[DFT (PBEsol)] Be3 Cd1 S4 [P-43m], constrained to the Be3ZnS4 lattice: average distance from each atom to its closest neighbor = 2.126 angstrom, average nearest-neighbor distance at the 4-coordinate Cd site = 2.374 angstrom
[MS2] ZrPt2Cu [I4/mmm]: electronic DOS in a window of about ±0.2 eV centered on the Fermi energy = 0.394 states/eV per atom, average band velocity magnitude at E_F = 5.535 10⁵ m/s
[HSE06 hybrid DFT] S3 Sr1 V1 [Cmc2_1]: total magnetic moment per atom = 0.20 μ_B/atom
[WC] beta-chromium(III) phosphate, AFM stacking of FM (010) layers: total magnetic moment per atom = 0.00 μ_B/atom
[SOGGA] SrZnC2O6 [R-3]: formation energy = -1.88 eV per atom
[r2SCAN meta-GGA] tetragonal barium tungstate, I41/a starting geometry: calculated minimum direct band gap = 5.166 eV
[BLYP] In2 Ir1 [Fm-3m], constrained to the IrPb2 lattice: electronic DOS in a window of about ±0.2 eV centered on the Fermi energy = 0.628 states/eV per atom, average band velocity magnitude at E_F = 6.601 10⁵ m/s, isotropic shear modulus μ (Hill approximation) = 19.56 GPa, aggregate Young's modulus Y (VRH) = 48.07 GPa, elastic stiffness coefficient c11 = 58.26 GPa, elastic stiffness coefficient c12 = 15.12 GPa
[N12-SX] Ga2 In1 N2 Sb1 [P3m1]: electronic DOS in a window of about ±0.2 eV centered on the Fermi energy = 0.136 states/eV per atom